Calculated properties

PET-MAD-S 1.6 (machine-learned potential) run on Ca-Mg-La-Ag compound CaMgLaAg [#99], Mg-site Cd, 1/8 substitution finished: ΔE_sub = -0.54 eV
DFT-r2SCAN run on TiSnPt2Se8 [P-1], Cl substituting for Se (site 4 of 4), 1 in 16 (remark: doubtful: it includes the strain energy of another functional's geometry) finished: ΔE_sub = -1.11 eV
DFT-HSE06 run on Cd₅Hg₃Se₄Te₄ [#6], Hg-site Zn (site 1 of 3), 1/6 substitution (remark: doubtful: it includes the strain energy of another functional's geometry) finished: ΔE_sub = -0.79 eV
DFT-r2SCAN run on AgMnTiS4 [Imma], Pb substituting for Ag, 1 in 4 (remark: doubtful: it includes the strain energy of another functional's geometry) finished: ΔE_sub = -0.10 eV
DFT-HSE06 run on Ba-Cd compound BaCd₂ [#74], Ba-site Sr, 1/8 substitution finished: ΔE_sub = 0.05 eV
DFT-PBEsol run on Fe3Co4NiB4 [Amm2], Al substituting for Co (next to 4 B, 2 Co and 9 Fe), 1 in 12 finished: ΔE_sub = -0.24 eV
PET-OMat-S (machine-learned potential) run on Ba2P7Br [P21/m], As substituting for P (site 5 of 5), 1 in 28 finished: ΔE_sub = 0.27 eV
SevenNet-0 (machine-learned potential) run on L12 VCo₃, Co-site Nb, 1/24 substitution finished: ΔE_sub = 0.39 eV
r2SCAN+D3(BJ)-ATM run on Ag-Sn compound Ag₂Sn [#12], Sn-site As, 1/12 substitution finished: ΔE_sub = 0.16 eV
r2SCAN+D3(BJ)-ATM run on rubidium ruthenium chloride (RbRuCl₆) [#166], Cl-site O, 1/24 substitution finished: ΔE_sub = 1.02 eV
DFT-HSE06 run on SrSc2Te4 [P21/m], Ag substituting for Sr, 1 in 4 (remark: doubtful: it includes the strain energy of another functional's geometry) finished: ΔE_sub = 4.31 eV
DFT-HSE06 run on Ag₃PSe₄ [#31], Ag-site In (site 2 of 2), 1/12 substitution (remark: doubtful: it includes the strain energy of another functional's geometry) finished: ΔE_sub = 0.28 eV
SevenNet-0 (machine-learned potential) run on C40 CrSi2 [P6222], S substituting for Cr, 1 in 9 finished: ΔE_sub = 2.90 eV
DFT-PBEsol run on lanthanum bismuth oxide (La₂BiO₂) [#139], O-site N, 1/10 substitution finished: ΔE_sub = 4.10 eV
PET-OMat-S+D3(BJ) (machine-learned potential) run on cadmium phosphide (CdP₂) [#33], Cd-site Ir, 1/16 substitution finished: ΔE_sub = 0.37 eV
DFT-r2SCAN run on Cd₂Hg₂STe₃ [#25], Te-site Se (site 1 of 3), 1/12 substitution finished: ΔE_sub = -0.22 eV
AM05 run on ordered Cd₀.₃₇₅Hg₀.₆₂₅Se [#6], Cd-site Zn (site 1 of 3), 1/6 substitution (remark: doubtful: it includes the strain energy of another functional's geometry) finished: ΔE_sub = -0.04 eV
DFT-PBEsol run on Ag-Al compound AgAl₅ [#123], Al-site Sn (site 1 of 3), 1/20 substitution finished: ΔE_sub = 0.57 eV
DFT-r2SCAN run on litharge (PbO), Pb-site Ti, 1/16 substitution (remark: doubtful: it includes the strain energy of another functional's geometry) finished: ΔE_sub = -2.29 eV
SOGGA run on Sr₂CaPt₆PdB₂ [#12], Pt-site Ag, 1/18 substitution (remark: doubtful: it includes the strain energy of another functional's geometry) finished: ΔE_sub = 1.38 eV
MACE-MPA-0 (machine-learned potential) run on Y2Ir4CuP3 [P-4m2], C substituting for P (4-fold site), 1 in 12 finished: ΔE_sub = 2.89 eV
PET-OMat-S (machine-learned potential) run on Ca2Ir5B4 [Fmmm], Ni substituting for Ir (site 3 of 3), 1 in 15 finished: ΔE_sub = 0.83 eV
DFT-r2SCAN run on barium bismuth niobium oxide (Ba₂BiNbO₆) [#15], Bi-site Zr, 1/4 substitution finished: ΔE_sub = -5.85 eV
TM run on strontium copper oxide (SrCu₂O₂) [#141], O-site Se, 1/20 substitution (remark: doubtful: it includes the strain energy of another functional's geometry) finished: ΔE_sub = 2.60 eV
PET-OMat-S (machine-learned potential) run on CsBrF₆ [#166], Br-site Te, 1/4 substitution finished: ΔE_sub = -5.71 eV
r2SCAN+SOC run on Ca-La-In compound Ca₂LaIn₉ [#123], Ca-site Sr, 1/4 substitution finished: ΔE_sub = 0.13 eV
DFT-HSE06 run on Ti₂AlC MAX phase, Al-site Ru, 1/8 substitution finished: ΔE_sub = 1.62 eV
TPSS run on magnesium aluminum oxide (MgAl₂O₄) [#63], Mg-site Zn, 1/6 substitution (remark: doubtful: it includes the strain energy of another functional's geometry) finished: ΔE_sub = 3.04 eV
SevenNet-0 (machine-learned potential) run on magnesium iridium germanide (MgIrGe) [#189], Ge-site Al (next to 3 Ir and 6 Mg), 1/9 substitution finished: ΔE_sub = -0.22 eV
DFT-PBEsol run on In₃NP₂ [#8], N-site As (site 2 of 2), 1/6 substitution (remark: doubtful: it includes the strain energy of another functional's geometry) finished: ΔE_sub = -0.47 eV
DFT-PBEsol run on Ga₇AsSb₆ [#44], Sb-site S (site 3 of 3), 1/12 substitution (remark: doubtful) finished: ΔE_sub = -0.21 eV
DFT-HSE06 run on cubic double perovskite Sr₂AlNbO₆, Nb-site Ni, 1/4 substitution (remark: doubtful: it includes the strain energy of another functional's geometry) finished: ΔE_sub = 10.89 eV